We ran r²SCAN on the C11b-WSi$_{2}$(110)/B1-TaN(111) (7 atomic planes, N-terminated)/C11b-WSi$_{2}$(110) stack (bottom-to-top order, 3:7:3 commensurate interface supercell (surface cells per layer), max. strain 3.4%, layer-to-layer twist of close-packed rows 19°, then 19°) (remark: an idealized interface; a layer is distorted or partly rebuilt) and found that its minimum Ta-W distance at the interface between the TaN and the upper WSi$_{2}$ is 3.37 angstrom.